Computed values

formula & space group & system & theory & remark & result \\
\hline
monoclinic CuSn$_3$Sr$_3$ & No. 12 & - & DFT (r2SCAN) & - & electric field gradient V$_{zz}$ at Cu 2.06 ×10²¹ V/m²; η$_Q$(Cu) 0.44; absolute value of the nuclear quadrupole coupling constant of copper 10.9 MHz; highest Cu NQR frequency 5.64 MHz \\
Sr2YNbO6 & Fm-3m & - & r2SCAN+SOC & - & conduction band spin splitting parameter α$_c$ 0.00 eV Å \\
tetragonal CoRu$_3$Zr$_4$ & No. 123 & - & DFT (r2SCAN) & - & D(E$_F$) 0.38 per eV per atom \\
orthorhombic Cl$_3$I$_3$Zr$_2$ & No. 38 & - & r2SCAN+rVV10 & - & calculated lowest direct energy gap with spin–orbit effects 0.50 eV \\
monoclinic GaLa$_2$NiO$_6$ & No. 14 & - & r2SCAN+U & - & magnetization 0.10 T \\
trigonal Ge$_2$In$_2$La$_3$Pt$_4$ & No. 164 & - & DFT (r2SCAN) & - & atomic volume 23.2 Å3/atom \\
CsCe2NiS5 & Immm & - & DFT (r2SCAN) & - & cesium 5p occupation number per atom 6.0; occupied Cs 5p band center relative to the Fermi level -8.14 eV; cerium 5d occupation number per atom 2.0; cerium 4f occupation number per atom 1.1; occupied Ce 4f band center relative to the Fermi level -0.88 eV; nickel 3d occupation number per atom 8.5 \\
monoclinic Pd$_3$RhSn$_4$ & No. 6 & 119Sn nuclear gamma resonance (NGR) spectrum & DFT (r2SCAN) & - & mean IS (vs. CaSnO$_3$ or SnO$_2$) 1.87 mm/s \\
tetragonal CrNiRh$_2$ & No. 123 & - & DFT (r2SCAN) & - & net spin moment 0.19 μB per atom \\
Tl3Sc(PO4)2 & P-3m1 & - & DFT (r2SCAN) & - & m$_n$* parallel to the (001) plane 0.63 m₀; effective electron mass in the c direction 0.72 m₀ \\
hexagonal BBi$_3$Zr$_5$ & No. 193 & - & DFT (r2SCAN) & metallic, and in good metals electrons carry most of the heat & ratio of bulk to shear moduli (K/G) 1.69; compressional wave velocity 4.51 km/s; transverse speed of sound 2.59 km/s; Debye sound velocity v$_D$ 2.88 km/s; θ$_{Debye}$ 309 K; amorphous limit of the lattice thermal conductivity 0.70 W m-1 K-1 \\
orthorhombic Ag$_4$CaY & No. 65 & - & DFT (r2SCAN) & - & calculated band gap 0.00 eV \\